Calculated properties

We ran r2SCAN-D4//PBE0-D3(BJ) on the gas-phase reaction SiMeCl3 + H2O → SiCl3(OH) + CH4 and found that its enthalpy change of the reaction at 298 K is -93.5 kJ/mol.
When the gas-phase reaction BH2F → BF + H2 is calculated with r2SCAN+rVV10//PBE0-D3(BJ) (remark: not checked against measurements), the molar reaction enthalpy at 298 K is 222.6 kJ/mol.
When the gas-phase reaction WCl4 + H2 → WHCl3 + HCl is calculated with PBE0-D3(BJ) (remark: not checked against measurements), the enthalpy change of the reaction at 298 K is 94.7 kJ/mol and the reaction entropy at 298 K and 1 bar is 39 J/(mol K).
When the gas-phase reaction BiBr3 + H2O → BiBr2(OH) + HBr is calculated with ωB97M(2)//PBE0-D3(BJ) (remark: not checked against measurements), the enthalpy change of the reaction at 298 K is 76.0 kJ/mol.
We ran ωB97M-V//PBE0-D3(BJ) on the gas-phase reaction CH3CH2CH2N(CH3)CH3 → CH3CH2CH2 + N(CH3)2 (remark: not checked against measurements) and found that its molar reaction enthalpy at 298 K is 325.6 kJ/mol.
When the protonolysis reaction Co(CH₂CHCH₂)(CO)₃(g) + HCl(g) → CoCl(CO)₃(g) + CH₃CHCH₂(g) is calculated with PW6B95-D3(BJ)//ωB97X-D3(BJ) (remark: the same calculation in ωB97M-V missed its lab check on transition metals' reaction enthalpies), the ΔH of reaction at 298 K is -77.2 kJ/mol.
When the gas-phase reaction NbH5 + NH3 → NbH4(NH2) + H2 is calculated with ωB97M-V//PBE0-D3(BJ) (remark: not checked against measurements), the enthalpy change of the reaction at 298 K is -136.6 kJ/mol, the Δ_rG (298 K, 1 bar) is -126 kJ/mol, the Δ_rG (500 K, 1 bar) is -121 kJ/mol and the Δ_rG (700 K, 1 bar) is -116 kJ/mol.
When the gas-phase formation of BBr₂CH₃ and Al(CH₃)₂Br from BBr₃ and Al(CH₃)₃ via ligand exchange is calculated with r2SCAN-D4//ωB97X-D3(BJ) (remark: not checked against measurements), the ΔH of reaction at 298 K is -124.2 kJ/mol.
When the gas-phase ligand exchange Cu(hfac)(vtms) + AlH3 → CuH(vtms) + AlH2(hfac) (hfac: hexafluoroacetylacetonate, vtms: vinyltrimethylsilane, SiC5H12) is calculated with ωB97M-V//ωB97X-D3(BJ) (remark: not checked against measurements), the ΔH of reaction at 298 K is -67.4 kJ/mol, the reaction Gibbs energy Δ_rG at 100 °C and 1 bar is -79.4 kJ/mol, the reaction Gibbs energy Δ_rG at 200 °C and 1 bar is -83.5 kJ/mol, the reaction Gibbs energy Δ_rG at 300 °C and 1 bar is -87.8 kJ/mol and the reaction Gibbs energy Δ_rG at 400 °C and 1 bar is -92.3 kJ/mol.
We ran ωB97M-V//PBE0-D3(BJ) on the gas-phase reaction ZnMe(StBu) → ZnMe(SH) + Me2C=CH2 (remark: not checked against measurements) and found that its enthalpy change of the reaction at 298 K is 62.3 kJ/mol, its Δ_rG (298 K, 1 bar) is 9 kJ/mol, its Δ_rG (500 K, 1 bar) is -29 kJ/mol and its Δ_rG (700 K, 1 bar) is -67 kJ/mol.
When the gas-phase reaction Zn(NMe2)2 + H2S → Zn(NMe2)(SH) + HNMe2 is calculated with ωB97M-V//PBE0-D3(BJ) (remark: not checked against measurements), the enthalpy change of the reaction at 298 K is -82.6 kJ/mol, the Δ_rG (298 K, 1 bar) is -90 kJ/mol, the Δ_rG (500 K, 1 bar) is -97 kJ/mol and the Δ_rG (700 K, 1 bar) is -104 kJ/mol.
We ran r2SCAN-D4//PBE0-D3(BJ) on the gas-phase reaction GeH3(NH2) → GeH2 + NH3 (remark: not checked against measurements) and found that its enthalpy change of the reaction at 298 K is 157.7 kJ/mol.